Computed values

SCAN+rVV10 predicts that Ti3Rh3Pt3CuPd2 (P-1, #2) (remark: doubtful: it includes the strain energy of another functional's geometry) has a ΔE_mix vs. Pmmm TiRhPtPd and Pmmm TiRhPtCu of 0.582 meV atom⁻¹.